Relaxed structures from a DFT study of RuCp2 adsorbed on hydroxylated α-Al2O3(0001), with 5.1 terminal OH and 5.1 bridging OH per nm²

They can include metastable forms and reference structures, such as a clean host or a free molecule. Learned potentials proposed many of the starting structures, and made any amorphous part.

A slab (Al56C10H38O98Ru), relaxed in r2SCAN+rVV10 with the first 56 atoms held:
203
Lattice="12.5758 0 0 -6.2879 10.891 0 0 0 33" pbc="T T F"
H 12.078 0.426 5.001
H 7.579 1.984 5.002
H 3.086 3.545 5.004
H -1.402 5.098 5.001
H 6.686 6.653 5.001
H 2.189 8.203 5
H -2.3 9.76 5
O 7.993 1.371 5.608
O 3.509 2.935 5.607
O -0.982 4.489 5.608
O 7.103 6.043 5.608
O 2.608 7.595 5.608
O -1.886 9.149 5.608
O 6.199 10.703 5.608
H 1.772 1.181 7.071
H 9.855 2.739 7.071
H 5.361 4.297 7.069
H 0.868 5.855 7.068
H -3.622 7.409 7.069
H 4.464 8.963 7.069
H -0.028 10.52 7.068
Al 7.934 1.521 7.303
Al 3.443 3.078 7.303
Al -1.048 4.633 7.303
Al 7.036 6.189 7.303
Al 2.545 7.744 7.303
Al -1.947 9.3 7.302
Al 6.138 10.855 7.303
O 1.209 1.086 7.858
O 9.293 2.642 7.858
O 4.803 4.198 7.859
O 0.311 5.755 7.858
O -4.18 7.31 7.858
O 3.904 8.866 7.857
O -0.588 10.422 7.856
O 10.981 0.625 8.012
O 3.784 1.529 8.037
O 6.489 2.181 8.012
O -0.707 3.085 8.038
O 1.997 3.737 8.011
O 7.378 4.64 8.038
O -2.493 5.293 8.012
O 2.887 6.196 8.038
O 5.591 6.848 8.012
O -1.605 7.752 8.038
O 1.1 8.405 8.012
O 6.479 9.307 8.038
O -3.392 9.96 8.012
O 1.988 10.864 8.038
Al 5.336 1.127 8.858
Al 0.845 2.683 8.858
Al 8.929 4.239 8.858
Al 4.438 5.795 8.858
Al -0.054 7.351 8.858
Al -4.545 8.906 8.858
Al 3.539 10.462 8.858
Al 2.728 0.52 9.199
Al 10.816 2.076 9.206
Al 6.327 3.632 9.203
Al 1.832 5.19 9.201
Al -2.657 6.742 9.204
Al 5.426 8.302 9.203
Al 0.937 9.857 9.202
O 4.303 0.081 10.093
O 6.747 0.552 10.127
O 9.604 0.965 10.136
O -0.189 1.639 10.096
O 2.255 2.11 10.119
O 5.115 2.523 10.137
O 7.899 3.192 10.104
O 10.339 3.661 10.132
O 0.625 4.08 10.14
O 3.404 4.749 10.101
O 5.848 5.216 10.133
O 8.71 5.631 10.144
O -1.083 6.301 10.103
O 1.357 6.772 10.133
O 4.217 7.186 10.144
O 6.997 7.855 10.101
O -3.137 8.324 10.126
O -0.273 8.743 10.138
O 2.506 9.415 10.1
O 4.947 9.88 10.124
O -4.769 10.294 10.133
Al 3.574 3.116 10.943
Al -1.814 9.34 10.941
Al 12.556 0.004 10.965
Al 8.077 1.562 10.96
Al -0.913 4.666 10.96
Al 7.174 6.224 10.957
Al 2.679 7.788 10.96
Al 5.411 1.032 11.453
Al 0.9 2.585 11.452
Al 9.007 4.128 11.476
Al 4.505 5.704 11.462
Al 0.018 7.257 11.462
Al -4.487 8.813 11.456
Al 3.609 10.373 11.463
O 8.352 0.075 12.276
O 11.206 0.476 12.279
O 1.108 0.946 12.268
O 3.87 1.63 12.264
O 6.724 2.05 12.286
O 9.187 2.512 12.345
O -0.62 3.208 12.284
O 2.224 3.599 12.296
O 4.678 4.071 12.319
O 7.464 4.745 12.289
O -2.258 5.167 12.3
O 0.191 5.633 12.339
O 2.969 6.298 12.289
O 5.828 6.714 12.3
O 8.268 7.183 12.326
O -1.524 7.851 12.271
O 1.338 8.269 12.294
O 3.779 8.733 12.319
O 6.562 9.41 12.281
O -3.151 9.816 12.273
O -0.708 10.294 12.31
Al 2.653 0.504 13.18
Al 6.251 3.63 13.216
Al 1.76 5.191 13.226
Al -2.738 6.748 13.207
Al 5.35 8.312 13.212
Al 0.866 9.861 13.223
Al 10.796 2.04 13.337
Al 8.137 1.473 13.548
Al 3.642 3.02 13.532
Al -1.741 9.246 13.532
Al -0.857 4.593 13.555
Al 7.233 6.143 13.562
Al 2.75 7.705 13.565
Al -6.259 10.844 13.575
O 6.967 0.432 14.412
O 9.636 1.075 14.422
O -0.359 1.485 14.446
O 2.5 1.96 14.391
O 5.182 2.628 14.389
O -1.997 3.566 14.443
O 0.691 4.177 14.436
O 6.082 5.089 14.422
O 8.788 5.746 14.409
O 1.597 6.645 14.428
O 4.301 7.283 14.4
O -2.895 8.199 14.402
O -0.198 8.859 14.37
O 5.189 9.733 14.416
O -4.684 10.409 14.366
O 7.744 3.078 14.537
O 3.26 4.614 14.531
O -2.121 10.835 14.521
O -1.198 6.197 14.578
O 6.884 7.737 14.582
O 2.395 9.309 14.551
Al 0.933 2.512 14.893
Al 5.506 1.066 15.095
Al 9.106 4.177 15.107
Al 4.617 5.722 15.109
Al 0.154 7.332 15.121
Al -4.34 8.871 15.1
Al 3.78 10.45 15.141
H 7.192 2.981 15.329
H 2.692 4.489 15.307
H -1.816 6.134 15.323
H 6.269 7.673 15.329
H -2.668 10.713 15.314
H 1.866 9.214 15.361
O 1.353 2.454 16.7
O 5.288 1.143 16.798
O 8.982 4.178 16.823
O 4.472 5.718 16.82
O 0.107 7.577 16.811
O -4.322 9.091 16.803
O 3.596 10.428 16.848
H 2.107 1.888 16.914
H -0.421 4.577 16.891
H 9.401 3.455 17.295
H 5.048 5.165 17.348
H 5.686 0.487 17.371
H -3.859 8.482 17.377
H 3.918 9.694 17.371
H 0.788 2.602 17.523
H 0.463 6.966 17.454
H 11.976 0.712 17.696
C -0.295 4.711 17.957
H 1.941 4.631 18.235
C -0.556 1.044 18.723
C 0.955 4.734 18.667
H -2.389 5.029 18.651
C -1.341 4.962 18.895
H 9.868 1.427 19.152
H 1.61 0.849 19.276
Ru -0.304 3.114 19.447
C 10.888 1.413 19.505
C 0.603 1.116 19.56
C 0.67 4.981 20.042
C -0.744 5.121 20.18
C 11.344 1.712 20.825
H 1.399 5.056 20.834
C 0.184 1.528 20.86
H -1.273 5.307 21.102
H 0.823 1.668 21.718
H 10.727 2.029 21.651

A slab (Al56H28O98), relaxed in r2SCAN+rVV10 with the first 56 atoms held:
182
Lattice="12.5758 0 0 -6.2879 10.891 0 0 0 29" pbc="T T F"
H 12.078 0.426 5.001
H 7.579 1.984 5.002
H 3.086 3.545 5.004
H -1.402 5.098 5.001
H 6.686 6.653 5.001
H 2.189 8.203 5
H -2.3 9.76 5
O 7.993 1.371 5.608
O 3.509 2.935 5.607
O -0.982 4.489 5.608
O 7.103 6.043 5.608
O 2.608 7.595 5.608
O -1.886 9.149 5.608
O 6.199 10.703 5.608
H 1.772 1.181 7.071
H 9.855 2.739 7.071
H 5.361 4.297 7.069
H 0.868 5.855 7.068
H -3.622 7.409 7.069
H 4.464 8.963 7.069
H -0.028 10.52 7.068
Al 7.934 1.521 7.303
Al 3.443 3.078 7.303
Al -1.048 4.633 7.303
Al 7.036 6.189 7.303
Al 2.545 7.744 7.303
Al -1.947 9.3 7.302
Al 6.138 10.855 7.303
O 1.209 1.086 7.858
O 9.293 2.642 7.858
O 4.803 4.198 7.859
O 0.311 5.755 7.858
O -4.18 7.31 7.858
O 3.904 8.866 7.857
O -0.588 10.422 7.856
O 10.981 0.625 8.012
O 3.784 1.529 8.037
O 6.489 2.181 8.012
O -0.707 3.085 8.038
O 1.997 3.737 8.011
O 7.378 4.64 8.038
O -2.493 5.293 8.012
O 2.887 6.196 8.038
O 5.591 6.848 8.012
O -1.605 7.752 8.038
O 1.1 8.405 8.012
O 6.479 9.307 8.038
O -3.392 9.96 8.012
O 1.988 10.864 8.038
Al 5.336 1.127 8.858
Al 0.845 2.683 8.858
Al 8.929 4.239 8.858
Al 4.438 5.795 8.858
Al -0.054 7.351 8.858
Al -4.545 8.906 8.858
Al 3.539 10.462 8.858
Al 2.729 0.521 9.2
Al 10.815 2.076 9.204
Al 6.327 3.632 9.204
Al 1.833 5.19 9.202
Al -2.656 6.742 9.205
Al 5.427 8.3 9.201
Al 0.936 9.858 9.203
O 4.303 0.081 10.098
O 6.745 0.551 10.128
O 9.601 0.965 10.133
O -0.188 1.64 10.093
O 2.257 2.112 10.121
O 5.114 2.521 10.141
O 7.898 3.193 10.102
O 10.339 3.661 10.131
O 0.626 4.08 10.142
O 3.403 4.749 10.103
O 5.847 5.215 10.132
O 8.711 5.632 10.143
O -1.082 6.301 10.105
O 1.357 6.773 10.136
O 4.217 7.185 10.143
O 7 7.854 10.098
O -3.134 8.325 10.128
O -0.273 8.743 10.142
O 2.504 9.414 10.099
O 4.945 9.878 10.117
O -4.767 10.296 10.131
Al -1.813 9.339 10.948
Al 12.554 0.003 10.952
Al 8.076 1.563 10.959
Al 3.575 3.118 10.95
Al -0.914 4.666 10.963
Al 7.175 6.225 10.956
Al 2.681 7.787 10.961
Al 0.902 2.586 11.449
Al 5.408 1.032 11.458
Al 9.006 4.131 11.475
Al 4.506 5.704 11.462
Al 0.019 7.255 11.466
Al -4.482 8.812 11.456
Al 3.604 10.371 11.458
O 8.349 0.074 12.272
O 11.204 0.474 12.258
O 1.112 0.951 12.268
O 3.867 1.63 12.28
O 6.723 2.05 12.288
O 9.183 2.511 12.337
O -0.618 3.208 12.283
O 2.223 3.596 12.307
O 4.676 4.07 12.321
O 7.462 4.745 12.283
O -2.254 5.166 12.296
O 0.195 5.63 12.347
O 2.97 6.299 12.287
O 5.831 6.715 12.296
O 8.271 7.186 12.325
O -1.52 7.85 12.281
O 1.338 8.27 12.303
O 3.776 8.734 12.314
O 6.562 9.409 12.268
O -3.149 9.817 12.279
O -0.709 10.293 12.317
Al 2.654 0.504 13.189
Al 6.252 3.632 13.217
Al 1.766 5.192 13.228
Al -2.736 6.746 13.218
Al 5.35 8.31 13.201
Al 0.866 9.861 13.223
Al 10.782 2.04 13.317
Al 8.132 1.474 13.547
Al 3.644 3.023 13.548
Al -1.737 9.245 13.544
Al 6.311 10.838 13.546
Al -0.857 4.588 13.561
Al 7.237 6.144 13.561
Al 2.754 7.708 13.568
O 6.968 0.425 14.408
O 9.633 1.071 14.406
O -0.385 1.474 14.409
O 2.498 1.974 14.432
O 5.186 2.627 14.391
O -2.004 3.56 14.438
O 6.085 5.088 14.414
O 8.789 5.743 14.394
O 1.606 6.642 14.428
O 4.309 7.286 14.388
O -2.897 8.204 14.41
O -0.19 8.852 14.387
O 5.193 9.728 14.393
O -4.695 10.421 14.356
O 7.75 3.076 14.546
O 0.696 4.167 14.455
O 3.27 4.622 14.538
O -2.119 10.836 14.539
O -1.204 6.19 14.57
O 6.893 7.737 14.594
O 2.416 9.311 14.582
Al 0.907 2.491 14.867
Al 5.517 1.068 15.104
Al 9.108 4.186 15.118
Al 4.631 5.734 15.111
Al 0.156 7.309 15.121
Al -4.342 8.887 15.099
Al 3.807 10.464 15.141
H 7.187 2.987 15.332
H 2.69 4.515 15.306
H -1.776 6.092 15.348
H 6.266 7.674 15.332
H -2.648 10.699 15.343
H 1.85 9.221 15.365
O 0.895 2.005 16.725
O 5.353 1.155 16.805
O 8.974 4.296 16.819
O 4.512 5.807 16.816
O 0.091 7.444 16.823
O -4.306 9.22 16.785
H 1.629 1.404 16.933
H 0.081 1.499 16.892
O 3.799 10.548 16.855
H 5.773 0.531 17.395
H 9.284 3.611 17.41
H 5.017 5.226 17.384
H 0.598 6.892 17.414
H -3.895 8.63 17.417
H 4.092 9.81 17.389
